Si, complex formed by Li at an interstitial site and substitutional Pt (Li_i–Pt_Si), charge -1, spin 1, about Cs symmetry, nucleus: Si with 1 Pt at 2.33 Å, 3 Si at 2.34 to 2.35 Å and 1 Li at 2.63 Å, 2.33 Å from the atom with the most spin | PBEsol on HSE06 geometries (remark: the ground state is unsure; sensitive to the k-mesh; rough, as it's sensitive to the k-mesh; the isotropic part lacks core polarization) | ²⁹Si isotropic hyperfine coupling constant: 0.71 MHz | ²⁹Si anisotropic HFCC A_aniso (A∥ = A_iso + 2A_aniso): -3.84 MHz
4H-SiC, Be substituting for C (Be_C), 4H polytype, charge +1, spin 3/2, on the quasi-cubic site of C, about C3v symmetry, nucleus: Si with 3 C at 1.87 Å and 1 Be at 2.10 Å, 2.1 Å from the atom with the most spin, mean of 3 alike | DD-PBE0 on HSE06 geometries (remark: this charge is never the stable one; the isotropic part lacks core polarization) | ²⁹Si isotropic hyperfine coupling constant: -28.6 MHz | ²⁹Si anisotropic HFCC A_aniso (A∥ = A_iso + 2A_aniso): -12.1 MHz